Calculated properties

Crystal  Space group  Method  Result
cubic Y12InGa6  No. 204  r²SCAN  NN Ga–Ga separation 2.44 Å; Y–Ga nearest-neighbor distance 2.81 Å; Y–In nearest-neighbor distance 3.56 Å
tetragonal Ni9ZnSn2  No. 123  r²SCAN  modulus of rigidity (G) 84.1 GPa; Young's modulus 220 GPa; lateral contraction ratio ν 0.30; mass per unit volume 9.54 g/cm³; K 188 GPa; universal anisotropic index 0.72
orthorhombic Mn6Co5Ir  No. 71  r²SCAN  magnitude of the Mn spin magnetic moment with spin-orbit coupling 3.09 μB; magnitude of the Co spin magnetic moment with spin-orbit coupling 1.28 μB; total spin magnetization with SOC 24.31 μB per formula unit
monoclinic PaSeBr2  No. 11  r²SCAN+rVV10  Pa–Br nearest-neighbor distance 2.68 Å; Pa–Se nearest-neighbor distance 2.86 Å
CsNaSeO4  P63  r²SCAN  average Bader charge of Cs 0.90 e; average Bader charge of Na 0.90 e; average Bader charge of Se 2.96 e; average Bader charge of O -1.19 e
tetragonal Ag2GaBSe4  No. 82  r²SCAN  n(Ag 4d) per atom summed over filled states 9.9; mean energy of the filled silver 4d states measured from the valence band edge -3.33 eV; n(Ga 4s) per atom summed over filled states 1.1; mean energy of the filled gallium 4s states measured from the valence band edge -7.47 eV; n(Ga 4p) per atom summed over filled states 1.7; n(B 2p) per atom summed over filled states 2.3
cubic RbEu3F10  No. 225  r²SCAN  DOS effective mass md* of the conduction band 24 m_0; effective DOS Nc (T = 300 K) 2.9e+21 cm⁻³; energy of the next same-spin conduction band above the lowest conduction band 0.00 eV; ΔE from CBM to opposite-spin CBM 3.76 eV; hole DOS mass mdh 40 m_0; Nv at room temperature 6.4e+21 cm⁻³
orthorhombic Ti6Co5Cu  No. 71  r²SCAN  net magnetization 0.29 μB/atom
orthorhombic Ba(OCN)I  No. 62  r²SCAN  Pugh's ratio B/G 2.09; longitudinal sound velocity 3.38 km s⁻¹; transverse sound velocity 1.83 km s⁻¹; average speed of sound 2.04 km s⁻¹; θD 211 K; minimum lattice thermal conductivity κ_min 0.47 W m-1 K-1
triclinic C7H3OClF2  No. 2  r²SCAN+rVV10  electric field gradient Vzz at O -14.5 ×10²¹ V/m²; EFG asymmetry (O) 0.25; magnitude of CQ(O) 9.00 MHz; highest-frequency O NQR line 2.67 MHz; electric field gradient Vzz at Cl 30.2 ×10²¹ V/m²; EFG asymmetry (Cl) 0.32
Ti(PO4)F  C2/c  r²SCAN  K 52.5 GPa
orthorhombic Zr2Pt3  No. 63  r²SCAN  product of resistivity and electron mean free path along the least favourable axis 19.5 ×10⁻¹⁶ Ω m²
orthorhombic SrLa3Cu2O8  No. 38  r²SCAN  net magnetization 0.07 μB/atom
tetragonal Sc2CoGa8  No. 123  r²SCAN  ε′(633 nm) 3.3; imaginary part of the dielectric function at 633 nm 35
cubic NbVZn4  No. 216  r²SCAN  saturation magnetisation μ_0M_s 0.099 T; spin polarization ratio at the Fermi level -55 %
KCu(SO4)2  C2/m  r²SCAN  E above hull 46 meV/atom; cohesive energy per atom 4.18 eV/atom; mass per unit volume 3.03 g/cm³
monoclinic ordered Ba1.5Ca0.5PCl  No. 8  r²SCAN+rVV10  average Bader charge of Ba 1.37 e; average Bader charge of Ca 1.49 e; average Bader charge of P -1.92 e; average Bader charge of Cl -0.88 e
cubic Ni4PdIn  No. 216  r²SCAN  net magnetization 0.28 μB/atom
tetragonal Y2CuIn  No. 123  r²SCAN  volume-normalised absorption cross-section of a small spherical particle in water over 400–700 nm 16 μm²/μm³; volume-normalised absorption cross-section of a small spherical particle in water over 700–1350 nm 6.1 μm²/μm³
orthorhombic CsMgZn3P3  No. 25  r²SCAN  average Bader charge of Cs 0.78 e; average Bader charge of Mg 1.63 e; average Bader charge of Zn 0.59 e; average Bader charge of P -1.40 e
orthorhombic Cs3AlSb2  No. 72  r²SCAN+rVV10  average Bader charge of Cs 0.68 e; average Bader charge of Al 1.53 e; average Bader charge of Sb -1.79 e
monoclinic Cd(HF)(AsF6)2  No. 14  r²SCAN  n(Cd 4d) per atom summed over filled states 10; mean energy of the filled cadmium 4d states measured from the valence band edge -4.58 eV; n(As 4s) per atom summed over filled states 0.6; mean energy of the filled arsenic 4s states measured from the valence band edge -8.54 eV; n(As 4p) per atom summed over filled states 0.9; mean energy of the filled arsenic 4p states measured from the valence band edge -4.62 eV
orthorhombic CaBi2O5  No. 63  r²SCAN  color coordinate L* 41; color coordinate a* 5; CIELAB b* -4; metric chroma C*ab 7
Dion–Jacobson phase CsSr2Nb3O10  -  r²SCAN  mean Bader atomic volume of cesium 34.7 Å^3; mean Bader atomic volume of strontium 15.9 Å^3; mean Bader atomic volume of niobium 9.2 Å^3; mean Bader atomic volume of oxygen 14.6 Å^3
tetragonal LaPt2As2  No. 129  r²SCAN  absorptive part ε2 of the interband dielectric function averaged from 800 to 2500 nm 31
tetragonal LaMgSb2  No. 129  r²SCAN+rVV10  K 54.3 GPa
Sc3AuZn8  R3m  r²SCAN  ε″ (interband, 3 eV) 11; ε″ (interband, 5 eV) 12
monoclinic C8H20N4P2S2  No. 14  r²SCAN+rVV10  hole effective mass at 4° from the c* axis 4.9 m_0; mh* (∥ b) 5.4 m_0; hole effective mass at 4 degrees from the crystallographic a direction 29 m_0
monoclinic LiCa2InO4  No. 10  r²SCAN shifted to the HSE06 gap  long-wavelength refractive index 1.89; electronic contribution to the dielectric constant 3.55; index of refraction n for 589 nm light 1.92; birefringence Δn at long wavelengths 0.041; birefringence at 589 nm 0.045; V-number 36
SrRu2Sb2  I4/mmm  r²SCAN  Sr-4d N(EF) per eV per Sr atom 0.18; Ru-4d N(EF) per eV per Ru atom 0.42; Sb-5s N(EF) per eV per Sb atom 0.030; Sb-5p N(EF) per eV per Sb atom 0.15
Mg2RhIr  Cm  r²SCAN  volume-normalised absorption cross-section of a small spherical particle in water over 400–700 nm 12 μm²/μm³; volume-normalised absorption cross-section of a small spherical particle in water over 700–1350 nm 4.1 μm²/μm³
orthorhombic MgRuZn  No. 74  r²SCAN  average volume per atom 15.7 Å3/atom